Simulation summary

(0001) surface of cobalt carrying 1.2 Br per nm² on the terrace, etch step *Co + *Br → CoBr(g) (the Co is an adatom, and takes Br from the terrace), 0.84 nm² surface cell / r2SCAN+rVV10 / r(Co-Br) at the TS, bond formed: 2.96 Å / Co–Br distance at the saddle point, shorter of two bonds broken by the reaction: 2.54 Å / Co-Br interatomic distance at the saddle point, longer of two bonds the reaction breaks: 2.54 Å / lower bound on the imaginary frequency of the transition state: 37 1/cm